{"compound": "orthorhombic Na2PtO2(001) grown on monoclinic SrAl4O7(001)", "method": "r²SCAN+rVV10", "work of interfacial separation [J m⁻²]": 1.18, "shortest distance across the interface [Å]": 1.83, "dipole-induced potential shift at the interface [eV]": -2.11}
{"compound": "L12 TmIn3(110) grown on cubic GaAs(110)", "method": "r²SCAN+rVV10", "remark": "this method failed a lab check: work of separation", "work of interfacial separation [J m⁻²]": 1.28}
{"compound": "tetragonal Nb5Se4(110) grown on cubic ZrO2(111), fit 3", "method": "r²SCAN+rVV10", "remark": "this method failed a lab check: work of separation", "work of interfacial separation [J m⁻²]": 0.751}
{"compound": "B1 MgO(100) grown on cubic KCl(100)", "method": "r²SCAN+rVV10", "work of interfacial separation [J m⁻²]": 0.284, "shortest distance across the interface [Å]": 2.93, "dipole-induced potential shift at the interface [eV]": 0.167}
{"compound": "PbFCl-type LaSF(001) grown on monoclinic Li3TaO4(010)", "method": "r²SCAN+rVV10", "work of interfacial separation [J m⁻²]": 0.537, "shortest distance across the interface [Å]": 2.25, "dipole-induced potential shift at the interface [eV]": 0.544}
{"compound": "monoclinic La2Si2O7(011) grown on orthorhombic AlGaN2(100) [wurtzite (11-20)]", "method": "r²SCAN+rVV10", "work of interfacial separation [J m⁻²]": 1.51, "shortest distance across the interface [Å]": 1.88, "dipole-induced potential shift at the interface [eV]": -3.26}
{"compound": "P4/mmm TiAl(001) on Pnma ThS2(100)", "method": "r²SCAN+rVV10", "remark": "this method failed a lab check: work of separation", "work of interfacial separation [J m⁻²]": 2.76}
{"compound": "trigonal IrGe4(0001) grown on hexagonal MoS2(0001)", "method": "r²SCAN+rVV10", "remark": "this method failed a lab check: work of separation", "work of interfacial separation [J m⁻²]": 0.697}
{"compound": "cubic CaO(100) grown on tetragonal Si3Ge(110) [diamond structure (100)]", "method": "r²SCAN+rVV10", "work of interfacial separation [J m⁻²]": 1.34, "shortest distance across the interface [Å]": 1.75, "dipole-induced potential shift at the interface [eV]": -3.27}
{"compound": "cubic Ar(111) grown on cubic HfO2(111)", "method": "r²SCAN+rVV10", "work of interfacial separation [J m⁻²]": 0.207, "shortest distance across the interface [Å]": 3.61, "dipole-induced potential shift at the interface [eV]": -0.302}
{"compound": "SnSe(010) [Cmcm] grown on hexagonal Na3P(0001)", "method": "r²SCAN+rVV10", "work of interfacial separation [J m⁻²]": 0.561, "shortest distance across the interface [Å]": 2.63, "dipole-induced potential shift at the interface [eV]": 1.67}
{"compound": "α-V3S(110) grown on face-centered cubic Al(100), fit 2", "method": "r²SCAN+rVV10", "work of interfacial separation [J m⁻²]": 2.59, "shortest distance across the interface [Å]": 2.50, "contact potential difference Φ(film) − Φ(substrate) [eV]": -0.758}
{"compound": "P213 RhSi(110) on Im-3m W(110)", "method": "r²SCAN+rVV10", "work of interfacial separation [J m⁻²]": 4.13, "shortest distance across the interface [Å]": 2.38, "contact potential difference Φ(film) − Φ(substrate) [eV]": 0.185}
{"compound": "chalcopyrite MgGeAs2(100) grown on cubic Li2Se(110)", "method": "r²SCAN+rVV10", "work of interfacial separation [J m⁻²]": 0.545, "shortest distance across the interface [Å]": 2.47, "dipole-induced potential shift at the interface [eV]": 0.474}
{"compound": "tetragonal SnO(001) grown on rhombohedral NiBr2(0001)", "method": "r²SCAN+rVV10", "work of interfacial separation [J m⁻²]": 0.212, "shortest distance across the interface [Å]": 3.85, "dipole-induced potential shift at the interface [eV]": -0.874}
{"compound": "cubic Ar(111) grown on 6H SiC(0001)B", "method": "r²SCAN+rVV10", "work of interfacial separation [J m⁻²]": 0.166, "shortest distance across the interface [Å]": 3.50, "dipole-induced potential shift at the interface [eV]": -0.226}
{"compound": "orthorhombic InS(010) grown on β-BaCu4S3(011)", "method": "r²SCAN+rVV10", "work of interfacial separation [J m⁻²]": 1.04, "shortest distance across the interface [Å]": 2.26, "dipole-induced potential shift at the interface [eV]": 0.850}
{"compound": "Im-3m Na(110) on R-3m MoB2(10-11), fit 2", "method": "r²SCAN+rVV10", "work of interfacial separation [J m⁻²]": 1.72, "shortest distance across the interface [Å]": 2.55, "contact potential difference Φ(film) − Φ(substrate) [eV]": -2.26}
{"compound": "α-GaF3(10-14) grown on rhombohedral AlF3(10-14), fit 2", "method": "r²SCAN+rVV10", "work of interfacial separation [J m⁻²]": 2.45, "shortest distance across the interface [Å]": 1.81, "dipole-induced potential shift at the interface [eV]": -0.759}
{"compound": "Fm-3m Cu(111) on P63/mmc WSe2(0001)", "method": "r²SCAN+rVV10", "remark": "this method failed a lab check: work of separation", "work of interfacial separation [J m⁻²]": 0.801}
{"compound": "cubic YP(100) grown on rhombohedral MoS2(0001)", "method": "r²SCAN+rVV10", "remark": "this method failed a lab check: work of separation", "work of interfacial separation [J m⁻²]": 0.435}
{"compound": "B3 BeTe(110) grown on rhombohedral CdCN2(11-20)", "method": "r²SCAN+rVV10", "work of interfacial separation [J m⁻²]": 1.08, "shortest distance across the interface [Å]": 1.66, "dipole-induced potential shift at the interface [eV]": 1.52}
{"compound": "Fd-3m HfMo2(111) on Fd-3m ZrMo2(111)", "method": "r²SCAN+rVV10", "work of interfacial separation [J m⁻²]": 6.62, "shortest distance across the interface [Å]": 2.65, "contact potential difference Φ(film) − Φ(substrate) [eV]": -1.07}
{"compound": "I4/mmm Ba2ZrO4(001) on F-43m CdTe(100)", "method": "r²SCAN+rVV10", "work of interfacial separation [J m⁻²]": 0.624, "shortest distance across the interface [Å]": 2.18, "dipole-induced potential shift at the interface [eV]": -2.35}
{"compound": "hexagonal WC(10-10) grown on hexagonal Be(0001)", "method": "r²SCAN+rVV10", "work of interfacial separation [J m⁻²]": 4.29, "shortest distance across the interface [Å]": 1.73, "contact potential difference Φ(film) − Φ(substrate) [eV]": 0.0744}
{"compound": "trigonal ZrTe2(0001) grown on α-CaF2(111), fit 2", "method": "r²SCAN+rVV10", "remark": "this method failed a lab check: work of separation", "work of interfacial separation [J m⁻²]": 0.231}
{"compound": "cubic BaNbO3(110) grown on cubic InP(110)", "method": "r²SCAN+rVV10", "remark": "this method failed a lab check: work of separation", "work of interfacial separation [J m⁻²]": 1.31}
{"compound": "C2/c LuNbO4(110) on Cmc21 Ge2ON2(100)", "method": "r²SCAN+rVV10", "work of interfacial separation [J m⁻²]": 2.10, "shortest distance across the interface [Å]": 1.82, "dipole-induced potential shift at the interface [eV]": -4.46}
{"compound": "Fm-3m Rh(110) on F-43m GaP(110)", "method": "r²SCAN+rVV10", "remark": "this method failed a lab check: work of separation", "work of interfacial separation [J m⁻²]": 3.48}
{"compound": "orthorhombic Y3TaO7(100) grown on cubic NaBr(110)", "method": "r²SCAN+rVV10", "work of interfacial separation [J m⁻²]": 0.900, "shortest distance across the interface [Å]": 2.18, "dipole-induced potential shift at the interface [eV]": -1.71}
{"compound": "orthorhombic GeSe(100) grown on hexagonal MoTe2(0001)", "method": "r²SCAN+rVV10", "work of interfacial separation [J m⁻²]": 0.360, "shortest distance across the interface [Å]": 3.55, "dipole-induced potential shift at the interface [eV]": 0.0622}
{"compound": "rhombohedral Pt3Te4(0001) grown on tetragonal Hf3Te2(001)", "method": "r²SCAN+rVV10", "work of interfacial separation [J m⁻²]": 0.366, "shortest distance across the interface [Å]": 3.54, "contact potential difference Φ(film) − Φ(substrate) [eV]": 0.688}